Simulation summary

Compound & Space group & System & Theory & Bond length d of the most stretched Co–Co pair at a shear strain of 0% [Å] & Bond length d of the most stretched Co–Co pair at a shear strain of 1.4% [Å] & Bond length d of the most stretched Co–Co pair at a shear strain of 3.5% [Å] & Bond length d of the most stretched Co–Co pair at a shear strain of 7% [Å] & Bond length d of the most stretched Co–Co pair at a shear strain of 8.8% [Å] & Bond length d of the most stretched Co–Co pair at a shear strain of 9.5% [Å] \\
\hline
hexagonal Co (cobalt) & P6$_{3}$/mmc, No. 194 & (0001)[1$\bar{1}$00] shear at a constant hydrostatic pressure of 4 GPa, other stress components relaxed, stress and strain relative to the hydrostatic state & DFT (PBEsol) & 2.427 & 2.444 & 2.473 & 2.538 & 2.584 & 2.608 \\